formula & space group & system & theory & calculated band gap [eV] \\
\hline
rhombohedral Mg2Pb3S5 & R-3m & ε_[1-100] = -1%, uniaxial & rev-vdW-DF2 & 0.2 \\